Simulation summary

Calculations on a 2D slab of ordered W0.5Mo0.5Se1.5S0.5 with PBE (remark: doubtful) yield a VBM depth below vacuum of 5.2 eV. With PBEsol, we obtain for rocksalt NaBr(001) [Fm-3m] (slab thickness = 14.8 Å) a VBM depth below vacuum of 6.4 eV. Calculations on P_O (3-fold site) in lanthanum scandium ruthenium oxide LaSc2RuO6 [R3] (1/24 substitution) with PBEsol yield a total magnetization of the cell of 4.906 μB and a maximum local spin moment of 0.686 μB. Calculations on Zn_S^0 in ordered ZnS0.5Se0.5 [P-4m2] (32-atom host supercell) with PBE yield an average outward breathing displacement of the defect's nearest neighbours of 0.121 angstrom and a maximum atomic displacement in the host lattice of 0.233 angstrom. Calculations on the (11-20) surface of NaBa3N [P63/mmc] (16.7 Å film) with PBEsol yield a surface energy per unit area of 0.3 J/m^2. With PET-OMat-S+D3(BJ) (machine-learned potential), we obtain for ordered TiNCl0.5Br0.5 [R3m] a second-order elastic constant C44 of 2.00 GPa and a VRH Poisson's ratio of 0.358. With PBE+D3(BJ), we obtain for SbPO4 [P21/m] an average high-frequency dielectric constant of 3.837 and a long-wavelength index of refraction (isotropic average) of 1.959. Calculations on a 2D slab of PbO-type FeTe (1L) with PBE+D3(BJ) yield a magnetic moment per atom of 1.0 μB per atom.